Q: What does GFN1-xTB (tight binding) give for Pb2SeTe (space group P4/mmm) (+1.5% uniaxial strain along [110]) (remark: without LO-TO splitting)?
A: The highest zone-center phonon frequency is 92 cm⁻¹.

Task: estimate the PBEsol result for SnSi<sub>5</sub>C<sub>6</sub> (space group Pm) (ε<sub>biax</sub> = +1.5% in the (001) plane).
Answer: theoretical smallest direct gap 1.192 eV